DFT results

compound; symmetry; case; theory; remark; result
CsK2Cl3; Immm; -; PET-MAD-S 1.6 (machine-learned potential); -; cell volume per atom 35 A^3/atom
MgIn12Sn3; P4/mmm; neutral tin vacancy (V_Sn) (site 1 of 2), 32 atoms per supercell, pure elements as reference; DFT-LDA; doubtful: it includes the strain energy of another functional's geometry; defect formation energy 0.4 eV